Simulation summary

crystal  space group  system  functional  remark  result
(11-20)-oriented hcp elemental silver surface  P6_3/mmc  7.3 Å film  GGA-PBE  doubtful  density of states within about 0.2 eV of the Fermi energy 0.252 states/eV per atom
iron monoboride (FeB)  -  (010)-oriented slab, about 7 Å thick  WC  -  density of states within about 0.2 eV of the Fermi energy 0.965 states/eV per atom; near-EF spin polarization -38.31 %; maximum local spin moment 1.813 Bohr magnetons
PtZnSn2  P-3m1  (10-10) surface, 3.8 Å film  GGA-PBEsol  -  density of states within about 0.2 eV of the Fermi energy 0.618 states/eV per atom
(100)-oriented T′-phase lanthanum cuprate surface  -  4.0 Å film  optB88-vdW  -  density of states within about 0.2 eV of the Fermi energy 0.223 states/eV per atom
(0001)-oriented hcp metallic lithium surface  P6_3/mmc  5.0 Å film  DFT-LDA  -  density of states within about 0.2 eV of the Fermi energy 0.553 states/eV per atom
C11b niobium disilicide  -  -  DFT-LDA  -  density of states within about 0.2 eV of the Fermi energy 0.317 states/eV per atom; mean Fermi speed 6.652 10⁵ m/s
Zr2CN  C2/m  (010) surface, 8.2 Å film  RPBE  -  density of states within about 0.2 eV of the Fermi energy 0.305 states/eV per atom
(001)-oriented rock salt tantalum monocarbide surface  Fm-3m  11.1 Å film  DFT-LDA  -  density of states within about 0.2 eV of the Fermi energy 0.334 states/eV per atom
(11-20)-oriented delafossite CoPtO2 surface  -  4.2 Å film  GGA-PBEsol  -  density of states within about 0.2 eV of the Fermi energy 0.900 states/eV per atom; near-EF spin polarization -19.22 %; maximum local spin moment 1.602 Bohr magnetons
(100)-oriented B27 titanium monosilicide surface  -  9.8 Å film  GGA-PBEsol  -  density of states within about 0.2 eV of the Fermi energy 0.587 states/eV per atom
rutile MoO2  P42/mnm  (100) surface, 9.3 Å film  GGA-PBE  doubtful  density of states within about 0.2 eV of the Fermi energy 0.341 states/eV per atom; near-EF spin polarization 21.65 %
yttrium monochloride (YCl)  R-3m  2D form, 3 layers  GGA-PBE  -  density of states within about 0.2 eV of the Fermi energy 1.595 states/eV per atom